## K2MgBr2Cl2 (I4/mmm, No. 139)
PET-MAD-S 1.6 (machine-learned potential) results
elastic constant C44: 8.80 GPa
Poisson's ratio (Hill average): 0.269
longitudinal speed of sound in a polycrystal: 3.843 km/s
transverse speed of sound in a polycrystal: 2.160 km/s
elastic Debye temperature: 233.0 K

## ScAg4Sn (F-43m)
r2SCAN results
volume: 19.6 Å³/atom

## Ti3In5 (Cmmm, No. 65)
r2SCAN results
density: 7.481 g/cm³
mean distance to the nearest neighbour: 2.964 Å
lattice constant a: 8.538 Å
lattice constant b: 8.904 Å
lattice constant c: 4.191 Å
mean distance from the Ti site to its 12 nearest neighbours: 3.035 Å

## CH3Cl (P21/c), at 4 GPa
LDA results
remark: without LO-TO splitting
top optical phonon: 3074 cm-1